With r²SCAN ΔSCF, we obtain for a vacant Sn site in rutile SnO2 (charge -4, atom: Sn with 6 O at 1.95 to 2.15 Å, 3.1 Å from the defect) (remark: such values missed their lab check, which had only other elements) a Sn 3d core-electron binding energy shift (ΔCEBE) relative to the pristine lattice of -1.97 eV, a Sn 3d initial-state CLS vs. defect-free bulk of -1.97 eV and a core-hole screening component of the tin 3d XPS chemical shift vs. the defect-free crystal of 0.00 eV.